Calculated properties

Crystal, Case, Method, e²Qq/h of ¹¹⁵In [MHz], Integrated spin magnetization in the atom's Voronoi volume [electrons]
bixbyite In2O3, "point defect F_i, charge 0, spin 1/2, about C1 symmetry, nucleus: In with 5 O at 2.11 to 2.21 Å and 1 F at 2.12 Å, 3.16 Å from the atom with the most spin", r²SCAN on HSE06 geometries, 217, -0.002